Calculated properties

rev-vdW-DF2 run on *CCHCHCHCHO + *O → *CCHCHCHCO + *OH on Rh(211) finished: d(C–H) at the transition state for the bond being cleaved = 1.41 Å, r(H···O) of the newly forming bond in the transition structure = 1.19 Å, modulus of the imaginary harmonic frequency of the transition structure on a rigid slab = 1411 cm⁻¹, net Bader charge of the adsorbate at the transition state = -1.29 e, ZPE correction to the forward barrier = -0.17 eV
rev-vdW-DF2 run on the reaction CH3CH* → CH2CH* + H* on Ru(0001) finished: d(C–H) at the transition state for the bond being cleaved = 1.54 Å, modulus of the imaginary harmonic frequency of the transition structure on a rigid slab = 869 cm⁻¹, net Bader charge of the adsorbate at the transition state = -0.42 e, ZPE correction to the forward barrier = -0.12 eV